DFT results

- Sn2SeS3, sheet, +1.5% biaxial strain in its plane: DFT-PBE VBM depth below vacuum 6.63 eV
- Ni₂CdBr₆, freestanding sheet, +2% in-plane uniaxial strain perpendicular to the shortest lattice vector, other dimensions fixed: DFT-PBEsol VBM depth below vacuum 6.05 eV